1. ordered Hf0.75Zr2.25O in R32, F dopant on an O site (F_O) (next to 3 Hf and 3 Zr), 1 in 8: r2SCAN substitutional energy 2.05 eV
2. Sr3Ga2As4 in C2/c, La substituting for Sr (6-fold site), 1 in 12: HSE06 (remark: doubtful: it includes the strain energy of another functional's geometry) substitutional energy 0.32 eV